{"compound": "Co3Ru2PtSi3", "space_group": "Amm2, #38", "method": "PET-OMat-S (machine-learned potential)", "E_form [eV per atom]": -0.28}
{"compound": "CsMn2Bi2", "space_group": "I4/mmm", "method": "BLYP", "remark": "not the ground state; doubtful: it includes the strain energy of another functional's geometry", "E_form [eV per atom]": 0.02}
{"compound": "Pb9Si", "space_group": "R3m, #160", "method": "PBE+D3(BJ)", "remark": "doubtful: it includes the strain energy of another functional's geometry", "E_form [eV per atom]": 0.42}
{"compound": "YScAlN3", "space_group": "Cm, #8", "method": "PET-OMat-S (machine-learned potential)", "E_form [eV per atom]": -1.50}
{"compound": "Ba3HfZr2O9", "space_group": "P4/mmm, #123", "method": "RPBE", "remark": "doubtful: it includes the strain energy of another functional's geometry", "E_form [eV per atom]": -3.11}
{"compound": "PbSn", "space_group": "R-3m", "method": "rSCAN", "remark": "doubtful: it includes the strain energy of another functional's geometry", "E_form [eV per atom]": 0.13}
{"compound": "KFeTi2O6", "space_group": "P4/mmm, #123", "method": "r2SCAN", "E_form [eV per atom]": -2.36}
{"compound": "YHf2Nb", "space_group": "Pmm2", "method": "PBE", "E_form [eV per atom]": 0.21}
{"compound": "AgCu2Al3", "space_group": "P2/m, #10", "method": "PET-OMat-S (machine-learned potential)", "E_form [eV per atom]": -0.10}
{"compound": "BeCd2Te3", "space_group": "P3m1, #156", "method": "LAK", "E_form [eV per atom]": -0.44}
{"compound": "Ge2ScInS5", "space_group": "P3m1, #156", "method": "rVV10", "E_form [eV per atom]": -0.89}
{"compound": "Sr2HfSnO6", "space_group": "P4/mmm", "method": "PBEsol", "E_form [eV per atom]": -2.84}